First-principles data

Within rev-vdW-DF2, the band of the O-H stretch of hydrogen-bonded OH bonded to two Al (the higher in wavenumber of 2 such; 2 modes per cell) at the reacting site after the step O-H* + MoOCl4 → O-MoOCl3* + HCl on hydroxyl-covered (0001) face of alpha-Al2O3 with 15.3 bridged OH groups/nm² (1.4 nm² supercell) (remark: such values missed their lab check in r2SCAN+rVV10; the product may have lower forms) is found to have a mean harmonic wavenumber weighted by IR intensity of 3572 cm-1.
Within r²SCAN, a free-standing 1.08 nm diameter [100] nanowire of ScAl (space group Pm-3m) (16 atoms per repeat, as Al8Sc8) (remark: this method missed its lab check on elements' work functions; magnetic here, unlike the bulk, perhaps spuriously) is found to have a workfunction ϕ of 3.57 eV.
Within RPBE//r2SCAN+rVV10, the etch step (*Si)3SiCl + H2O(g) → (*Si)3Si(OH) + HCl(g) (H2O replacing Cl) on Si(111) surface with each topmost Si atom bonded to one Cl atom (1.15 nm² supercell) (remark: r2SCAN+rVV10 missed its lab check on barriers) is found to have an E_act (adsorbed reactants → TS) of 1.69 eV, an energy of the transition state with respect to the infinitely separated reactants of 1.74 eV, an activation energy of the reverse reaction starting from the adsorbed products of 1.74 eV and an effective activation energy E_a,eff (largest rise from any state to any subsequent state, desorption included) of 1.74 eV.
Within r2SCAN+rVV10, an N atom (in C4H12N2Ti; bonded to 2 C and Ti) of the adsorbed product of the step Ti(NMe2)3* → Ti(NMe2)2* + NMe2* (earlier: Ti(NMe2)4 dissociates at its bond to NMe2) on clean Ir(111) surface (surface concentration Γ = 0.98 nm⁻²) (remark: the product may have lower forms) is found to have a smallest bond length d(N–C) of 1.44 angstrom, a N-C bond length (max) of 1.45 angstrom, a d(N–Ti) of 1.93 angstrom and a vertical distance above the highest heavy atom of the adsorbate-free surface of 3.6 angstrom.